Task: estimate the DFT-HSE06 result for Mg2Zn3SSe4 (010) (Cm) (6.0-Å-thick slab).
Answer: electron affinity (EA) 3.17 eV

Q: What does PET-OMat-S (machine-learned potential) give for a neutral Sn vacancy in CdSnAs2 (P-4m2) (32-atom cell, from the pure elements)?
A: The defect formation energy is 3.03 eV.

Task: estimate the r²SCAN+SOC result for Zr4Pd3PtIn8 (I4/mmm).
Answer: calculated electronic band gap 0.00 eV

Q: What does PET-MAD-S 1.6 (machine-learned potential) give for LiRhSe2 (P-3m1)?
A: The shear modulus (VRH average) is 34.65 GPa, the VRH-averaged elastic modulus E is 88.03 GPa, the elastic stiffness coefficient c11 is 140.9 GPa, the elastic stiffness coefficient c12 is 47.75 GPa, the elastic stiffness coefficient c13 is 39.27 GPa and the elastic stiffness coefficient c33 is 73.08 GPa.